DFT results

monoclinic Ca2Al2Ge3 [No. 12] | DFT-r2SCAN | modulus of elasticity in shear: 34 GPa | elastic modulus (E): 84 GPa
monoclinic Ba6La2Ga4O15 [No. 9] | DFT-HSE06 | calculated direct gap Eg^dir: 5.20 eV
CrTi7O8(SO4)8 [P1] | DFT-r2SCAN | compression modulus: 56 GPa
tetragonal Ag7CuMg16Al8Te32 [No. 121] | HSEsol | calculated E_gap with SO coupling: 2.37 eV | crystal density: 4.57 g/cm^3 | signed distance to the hull of all other phases (positive above): 8 meV per atom
hcp Co [No. 194], spin-restricted | r2SCAN+rVV10 | calculated Eg: 0.00 eV; vs measured: Co (P63/mmc): band gap 0 eV (a metal, no gap)
orthorhombic Zr4Sn2CN(111) surface [No. 51] | DFT-r2SCAN | surface energy σ: 1.58 J/m^2
orthorhombic ThTaGe2(110) surface [No. 62] | r2SCAN+rVV10 | E_vac − EF: 3.79 eV
orthorhombic HfMoO4(110) surface [No. 65] | r2SCAN+rVV10 | surface energy σ: 1.63 J/m^2
Y3GaTe2 [I4/mmm] | DFT-r2SCAN | crystal density: 5.74 g/cm^3 | signed distance to the hull of all other phases (positive above): 58 meV per atom | cohesive energy: 4.57 eV/atom | N(EF): 0.37 per eV per atom
thortveitite-type Mg2As2O7 | an optimally tuned hybrid (PBE-based) | tuned fraction of short-range exact exchange: 32.0 % | quadratic spread of the Wannier function used to tune the functional: 0.84 Å²
tetragonal CuInSiTe4 [No. 82] | r2SCANh | calculated direct gap Eg^dir: 1.96 eV | calculated E_gap with SO coupling: 1.63 eV | crystal density: 5.39 g/cm^3 | signed distance to the hull of all other phases (positive above): 7 meV per atom
monoclinic Zr2PdGa3(001) surface [No. 8] | RPBE | adsorption energy of atomic nitrogen at the GGA-RPBE level: -1.23 eV
orthorhombic BaGeN2 [No. 64], spin-restricted | r2SCAN+rVV10 | ΔEf: -0.75 eV/atom
LaBN2 [P-1], (1-10) surface | HSE06, as a correction to r2SCAN+rVV10 (remark: about 0.4 eV less on a face of like energy) | HSE06 ionisation potential (IP) for the lowest-energy facet: 4.77 eV | electron affinity (EA) from the HSE06 hybrid functional: 1.56 eV
trigonal Ti24Ga8C16O [No. 156], spin-restricted | DFT-r2SCAN | mean atomic volume: 12.4 Å3/atom
triclinic Zn7Be8NiS16 [No. 1], spin-restricted | DFT-r2SCAN | mean atomic volume: 16.8 Å3/atom